Simulation summary

KAgC2 (P4/mmm), (110) surface, 6.0 Å film; DFT (r2SCAN); ionization potential 5.31 eV
Ru2RhCo3 (P3m1), (11-20) surface, 6.6 Å film; DFT (PBEsol); work function 4.55 eV
Bi2In3SbTe9 (Cm), two-dimensional crystal, 1-layer; HISS+SOC; calculated band gap 0.64 eV
CdHg4ZnS6(010) slab (Cm), 6.1 Å thick film; hybrid DFT (HSE06); surface energy 0.26 J/m2
In4HgTe3 (P2/c); BEEF-vdW (remark: doubtful: it includes the strain energy of another functional's geometry); formation energy -0.19 eV/atom
La2Pd4P3(100) slab (I-4m2), 4.2 Å thick film; mBEEF; density of states within about 0.2 eV of the Fermi level 0.618 states/eV per atom
ordered NbAs0.5P0.5 (C2), Ta_Nb (site 5 of 5), 1/16 substitution; evGW@r2SCAN (remark: doubtful: the k-points may have missed a band edge, or a crossing of bands); calculated widest gap near the Fermi level 0.220 eV; calculated gap between filled and empty levels 0.220 eV
Ag2MnCr2S6(010) slab (C2/m), 10.2 Å thick film; DFT-LDA; magnetic moment 0.82 μB/atom
Ruddlesden–Popper Sr3Ti2O7 (I4/mmm), Co substituting for Ti, 1 in 4; GAM; substitution energy 7.51 eV
YScIn2N4 (Cmmm), O_i⁰, 32 atoms per supercell; DFT (PBEsol); density of states within about 0.4 eV of the Fermi level 0.020 states/eV per atom
Mg3YSc3 (P63/m), (0001) surface, 13.1 Å film; DFT-LDA (remark: doubtful: it includes the strain energy of another functional's geometry); surface energy 1.10 J/m2
Pd4Cu5(110) slab (I4/mmm), 11.3 Å thick film; r2SCAN+D3(BJ); density of states within about 0.2 eV of the Fermi level 0.525 states/eV per atom
FePd8 (I4/mmm), O_i⁰, 27 atoms per supercell; DFT (PBEsol); density of states within about 0.4 eV of the Fermi level 1.098 states/eV per atom; spin polarisation near the Fermi level -13.95 %; largest spin moment on one atom 3.363 μB
Al2BPAs2(11-20) slab (P3m1), 3.7 Å thick film; DFT-LDA; electron affinity 4.59 eV
Ag5Al4 (I4/mmm); DFT (r2SCAN); density 7.279 g/cm³; mean distance to the nearest neighbour 2.809 Å; lattice constant a 8.617 Å; lattice constant c 3.977 Å; mean distance from Ag to its 12 nearest neighbours 2.862 Å
ordered Ba0.75Sr0.25O2 (Fmmm); DFT (PBEsol) (remark: doubtful); hole mass (harmonic mean over directions) 0.970 m_e
IrAsTe (P2_13), Sb_As, 1/8 substitution; hybrid DFT (HSE06) (remark: doubtful: it includes the strain energy of another functional's geometry); substitution energy 0.38 eV
Fr2LuAgBr6 (I4/mmm), S_Br, 1/18 substitution; r2SCAN+D4; net spin moment of the cell 1 μB; largest spin moment on one atom 0.557 μB
β-ZrSi (Cmcm), Pb_Si, 1/12 substitution; SevenNet-l3i5 (machine-learned potential); substitution energy 2.28 eV
TiCu2Al (P4mm), neutral Ti vacancy (site 3 of 3), 48-atom cell, from the pure elements; r2SCAN+D3(BJ); formation energy 3.37 eV
Ca2AgCu2 (C2/c); MACE-MPA-0 (machine-learned potential); shear modulus (Hill average) 16.70 GPa; Young's modulus (Hill average) 44.11 GPa; Poisson's ratio (Hill average) 0.321; longitudinal speed of sound in a polycrystal 3.641 km/s; transverse speed of sound in a polycrystal 1.870 km/s; elastic Debye temperature 222.8 K
Sc4N2Se3 (C2/m), O_N, 1/6 substitution; DFT (PBEsol); substitution energy -2.89 eV
ordered Sr2Mg0.5Zn0.5SbAs (Cm); DFT (r2SCAN); electron effective mass 0.17 m_e
Ga2Al2PAs3 (Amm2), Sn substituting for Al (next to 2 As and 2 P), 1 in 8; SevenNet-l3i5 (machine-learned potential); substitution energy 1.08 eV